When Na2OsO5 (Cc) is calculated with r²SCAN, the conduction-band effective mass 5° off the bc-plane normal is 3.1 m0, the m_e* along b is 4.8 m0 and the electron mass 5° off the c-axis is 25 m0.

When Na2MgSnBr6 (R3) is calculated with r²SCAN+rVV10, the m_n* parallel to the (001) plane is 1.4 m0 and the c-axis electron effective mass is 0.61 m0.

When Li4TiTe3O12 (P2) is calculated with r²SCAN, the electron effective mass at 8° from [101] is 3.3 m0 and the electron effective mass at 9° from [10−1] is 7.1 m0.

We ran r²SCAN+rVV10 on TmInSnBr6 (P312) and found that its m_n* parallel to the (001) plane is 1.4 m0 and its c-axis electron effective mass is 0.98 m0.

We ran r²SCAN+rVV10 on Cs3Br3F (C2/m) and found that its c-axis electron effective mass is 7.7 m0.

We ran r²SCAN+rVV10 on C12H19Cl3O3Si2 (P-1) and found that its conduction-band effective mass at 12° from the normal to the (001) plane is 4.5 m0, its electron effective mass at 17° from [1−10] is 6.0 m0 and its electron effective mass at 7° from [110] is 11 m0.

When BiGa2O2(AsO4) (C2/c) is calculated with r²SCAN, the c-axis electron effective mass is 0.42 m0, the m_e* along b is 0.52 m0 and the effective electron mass along a* is 0.86 m0.

When CrSnF4 (C2/c) is calculated with r²SCAN+U, the conduction-band effective mass 10° off the bc-plane normal is 0.82 m0, the electron mass 10° off the c-axis is 0.90 m0 and the m_e* along b is 0.97 m0.

We ran r²SCAN on Cs2NaC6N9 (P63/m) and found that its m_n* parallel to the (001) plane is 0.80 m0 and its c-axis electron effective mass is 0.88 m0.

When ordered Ga0.75Al0.25P (I-42m) is calculated with r²SCAN, the m_n* parallel to the (001) plane is 0.44 m0 and the c-axis electron effective mass is 0.37 m0.

We ran r²SCAN on TlH2F3 (C2/c) and found that its m_e* along b is 0.68 m0, its effective electron mass at 13° to the a direction is 0.72 m0 and its conduction-band effective mass at 13° from the normal to the (001) plane is 1.0 m0.

When RaMg(CO3)2 (R-3m) is calculated with r²SCAN, the m_n* parallel to the (001) plane is 0.90 m0 and the c-axis electron effective mass is 1.1 m0.

We ran r²SCAN+U on RbFeTeO6 (P312) and found that its m_n* parallel to the (001) plane is 2.2 m0 and its c-axis electron effective mass is 12 m0.

We ran r²SCAN+U on Na2Li2MoO4 (P-1) and found that its electron effective mass at 13° from [1−11] is 3.4 m0 and its electron effective mass at 20° from [111] is 7.4 m0.

When matlockite lead chlorofluoride is calculated with r²SCAN, the m_n* parallel to the (001) plane is 0.54 m0 and the c-axis electron effective mass is 0.34 m0.

We ran r²SCAN+rVV10 on C22H18CuLu2N2O18 (P-1) and found that its effective electron mass along a direction 2° from [010] is 20 m0.

When AuSCl5 (P2_1/c) is calculated with r²SCAN+rVV10, the electron effective mass at 25° from [101] is 1.7 m0, the m_e* along b is 6.4 m0 and the electron effective mass at 3° from [10−1] is 12 m0.

We ran r²SCAN on apatite-type strontium fluorovanadate and found that its m_n* parallel to the (001) plane is 39 m0 and its c-axis electron effective mass is 7.7 m0.

We ran r²SCAN on Gd2Te4O11 (C2/c) and found that its electron mass 14° off the c-axis is 1.4 m0, its m_e* along b is 3.0 m0 and its conduction-band effective mass 14° off the bc-plane normal is 4.3 m0.

When molybdenum tribromide (P6_3/mcm) is calculated with r²SCAN+U+rVV10, the m_n* parallel to the (001) plane is 4.1 m0 and the c-axis electron effective mass is 1.0 m0.

We ran r²SCAN+U on CsBaTiF6 (Imma) and found that its electron mass parallel to the a-axis is 3.3 m0.

We ran r²SCAN on CsK2ScF6 (P2_1/c) and found that its effective electron mass at 3° to the a direction is 0.53 m0, its conduction-band effective mass at 3° from the normal to the (001) plane is 0.63 m0 and its m_e* along b is 0.72 m0.

We ran r²SCAN+rVV10 on TlNbCl6 (C2/c) and found that its electron effective mass at 3° from [10−1] is 0.97 m0, its electron effective mass at 4° from [101] is 2.7 m0 and its m_e* along b is 3.2 m0.

When dittmarite-type KMgPO4·H2O is calculated with r²SCAN, the electron mass parallel to the a-axis is 0.47 m0, the c-axis electron effective mass is 0.48 m0 and the m_e* along b is 0.50 m0.